DFT results

compound  system  method  remark  result
α-cristobalite SiO2(101) with 4.9 single silanols per nm²  reaction O-Pd(acac)* + H2 → O-PdH* + Hacac (co-reactant's ligand exchange; following O-H* + Pd(acac)2 → O-Pd(acac)* + Hacac; the grafted Pd is bonded to one O and one OH of the surface), 1.63 nm² cell  HSE06-D3(BJ)//r2SCAN+rVV10  not checked against measurements  pre-reaction adsorption energy (negative = energetically favorable) -0.09 eV; reaction energy from separated reactants to separated products 1.05 eV; reaction energy ΔE from non-interacting reactants to adsorbed products, desorption not included 0.01 eV; ΔE_des (gaseous product) 1.04 eV
(010)-oriented β-Ga₂O₃ with a hydroxylated surface, 5.8 terminal and 5.8 bridge-bonded OH per nm²  reaction O-H* + ZrCp(NMe2)3 → O-Zr(C5H5)(NMe2)2* + HNMe2 (first ligand exchange), slab model with a 1.37 nm² lateral cell  rev-vdW-DF2//r2SCAN+rVV10  not checked against measurements  ΔE_ads before reaction (negative if bound) -1.10 eV; reaction energy from separated reactants to separated products -1.28 eV; reaction energy at the most stable site found, from separated reactants to separated products -1.57 eV; product-complex energy relative to the separated reactants (products adsorbed, not yet desorbed) -1.46 eV; energy required to desorb the gaseous product 0.18 eV